formula; symmetry; functional; remark; K/G; P-wave velocity VP [km s⁻¹]; transverse sound velocity [km s⁻¹]; mean sound speed [km s⁻¹]; TD [K]; κL,min [W/mK]
CuCrP2O8; P21/m, monoclinic; r2SCAN+U; -; 1.29; 6.35; 3.92; 4.32; 586; 1.6
GaAg3Y4; R-3m, rhombohedral; r2SCAN; metallic, and in good metals electrons carry most of the heat; 2.50; 4.10; 2.09; 2.34; 243; 0.56
LaAg2Ga; Amm2; r2SCAN; metallic, and in good metals electrons carry most of the heat; 3.07; 3.60; 1.72; 1.93; 205; 0.50
K3GaS3; P21/c; r2SCAN+rVV10; -; 2.74; 3.74; 1.85; 2.08; 206; 0.46
Zr6CoGe2; P-62m; r2SCAN; metallic, and in good metals electrons carry most of the heat; 2.34; 5.22; 2.72; 3.04; 336; 0.82
Rh2LaP; Cmcm, orthorhombic; r2SCAN; metallic, and in good metals electrons carry most of the heat; 2.56; 5.04; 2.56; 2.86; 324; 0.81
Ag2Pd9Hf; P4/mmm, tetragonal; r2SCAN; metallic, and in good metals electrons carry most of the heat; 3.12; 4.45; 2.11; 2.37; 283; 0.77
Co4CaO8; C2/m, monoclinic; r2SCAN+U; -; 1.77; 6.42; 3.64; 4.05; 534; 1.5
Be2(BO3)(OH); Pbca; r2SCAN; -; 1.20; 8.41; 5.28; 5.82; 859; 2.6
Li2SrNpF8; C2; r2SCAN; -; 2.74; 4.46; 2.21; 2.48; 313; 0.89
BaSn2S3; P21/m; r2SCAN+rVV10; -; 1.61; 3.64; 2.12; 2.35; 234; 0.49
Fe2LaP2; I4/mmm, tetragonal; r2SCAN; metallic, and in good metals electrons carry most of the heat; 1.73; 5.26; 3.01; 3.34; 388; 0.95